First-principles data

HSE06 on r²SCAN geometries run on a-InGaZnO4 (low density, 4.75 g/cc), O atom (bonded to 2 Ga and 2 Zn; 3.78 Å from the defect) at interstitial H (charge +1; as a hydroxyl; nearest metals Ga at 2.4 Å, Ga at 2.6 Å, Zn at 2.7 Å, Zn at 2.9 Å and In at 3.2 Å) (remark: such values missed their lab check; a learned potential made the glass) finished: quadrupole coupling C_Q of ¹⁷O = -3.25 MHz
LAK on r²SCAN geometries run on a-In–Ga–Zn–O with cation ratio In:Ga:Zn = 4:2:3, O atom (bonded to 1 In, 1 Ga and 2 Zn; to 2 In and 2 Zn without the defect; 2.65 Å from the defect) at an O vacancy (charge +2; the missing O was bonded to 1 In, 1 Ga and 1 Zn; nearest metals Zn at 2.2 Å, In at 2.2 Å, Ga at 2.3 Å, Zn at 3.3 Å and In at 3.4 Å) (remark: such values missed their lab check; a learned potential made the glass) finished: quadrupole coupling C_Q of ¹⁷O = 2.52 MHz
HSE06 on r²SCAN geometries run on a-In–Ga–Zn–O with cation ratio In:Ga:Zn = 3:1:2, O atom (bonded to 2 In and 2 Zn at 1.98 to 2.18 Å), pristine structure from quench run 2 (remark: such values missed their lab check; a learned potential made the glass) finished: quadrupole coupling C_Q of ¹⁷O = 2.64 MHz
HSE06 on r²SCAN geometries run on amorphous In-Ga oxide (In:Ga = 2:1), O atom (bonded to 1 In and 2 Ga at 1.87 to 2.24 Å), defect-free, quenched sample 1 (remark: such values missed their lab check; a learned potential made the glass) finished: quadrupole coupling C_Q of ¹⁷O = 2.66 MHz
LAK on r²SCAN geometries run on amorphous Ga2O3, O atom (bonded to 3 Ga; 2.20 Å from the defect) at interstitial H (charge +1; as a hydroxyl; nearest metals Ga at 2.5 Å, Ga at 2.6 Å, Ga at 2.6 Å, Ga at 3.2 Å and Ga at 3.3 Å) (remark: such values missed their lab check; a learned potential made the glass) finished: quadrupole coupling C_Q of ¹⁷O = 4.36 MHz
LAK on r²SCAN geometries run on a-In–Ga–Zn–O with cation ratio In:Ga:Zn = 1:3:6, O atom (bonded to 1 Ga and 2 Zn; 3.46 Å from the defect) at an O vacancy (charge 0; the missing O was bonded to 2 Ga and 1 Zn; nearest metals Ga at 1.3 Å, Ga at 1.7 Å, Zn at 2.3 Å, Ga at 3.1 Å and Zn at 3.1 Å) (remark: such values missed their lab check; a learned potential made the glass) finished: quadrupole coupling C_Q of ¹⁷O = 4.53 MHz
HSE06 on r²SCAN geometries run on amorphous InGaO_x (In/Ga = 1/1), O atom (bonded to 1 In and 2 Ga; to 1 In and 3 Ga without the defect; 3.25 Å from the defect) at interstitial H (charge +1; as a hydroxyl; nearest metals Ga at 2.4 Å, In at 2.7 Å, Ga at 2.8 Å, In at 2.9 Å and In at 3.1 Å) (remark: such values missed their lab check; a learned potential made the glass; includes a lasting rearrangement of the glass) finished: quadrupole coupling C_Q of ¹⁷O = 3.94 MHz
LAK on r²SCAN geometries run on a-In–Ga–Zn–O with cation ratio In:Ga:Zn = 1:3:2, O atom (bonded to 1 In, 2 Ga and 1 Zn; 2.23 Å from the defect) at an O vacancy holding one H (charge -1; as H on metal; the missing O was bonded to 3 Ga and 1 Zn; nearest metals Ga at 2.0 Å, Ga at 2.2 Å, Ga at 2.4 Å, Zn at 2.4 Å and Ga at 3.0 Å) (remark: such values missed their lab check; a learned potential made the glass; it may ionize in a larger cell; metals trap two of the electrons, and in HSE06 such forms are almost never as stable as charge +1; includes a lasting rearrangement of the glass) finished: quadrupole coupling C_Q of ¹⁷O = -2.72 MHz
HSE06 on r²SCAN geometries run on amorphous In-Ga-Zn oxide (In:Ga:Zn = 10:1:1), O atom (bonded to 4 In; 2.93 Å from the defect) at an O vacancy holding one H (charge +1; as H on metal; the missing O was bonded to 4 In; nearest metals In at 2.2 Å, In at 2.2 Å, In at 2.3 Å, In at 2.3 Å and In at 3.4 Å) (remark: such values missed their lab check; a learned potential made the glass) finished: quadrupole coupling C_Q of ¹⁷O = 1.20 MHz
HSE06 on r²SCAN geometries run on amorphous In-Ga-Zn oxide (In:Ga:Zn = 4:1:1), O atom (bonded to 3 In and 1 Zn; 3.05 Å from the defect) at an O vacancy (charge +2; the missing O was bonded to 4 In; nearest metals In at 2.3 Å, In at 2.3 Å, In at 2.5 Å, In at 2.6 Å and Ga at 3.7 Å) (remark: such values missed their lab check; a learned potential made the glass) finished: quadrupole coupling C_Q of ¹⁷O = 3.73 MHz
HSE06 on r²SCAN geometries run on a-In–Ga–Zn–O with cation ratio In:Ga:Zn = 2:1:1, O atom (bonded to 1 In and 2 Ga at 1.83 to 2.13 Å), pristine structure from quench run 3 (remark: such values missed their lab check; a learned potential made the glass) finished: quadrupole coupling C_Q of ¹⁷O = 5.73 MHz
LAK on r²SCAN geometries run on amorphous InGaO_x (In/Ga = 1/2), O atom (bonded to 3 Ga; to 2 Ga without the defect; 3.29 Å from the defect) at an O vacancy (charge +2; the missing O was bonded to 2 In and 2 Ga; nearest metals In at 2.1 Å, Ga at 2.4 Å, Ga at 2.5 Å, In at 2.5 Å and Ga at 3.6 Å) (remark: such values missed their lab check; a learned potential made the glass) finished: quadrupole coupling C_Q of ¹⁷O = 5.01 MHz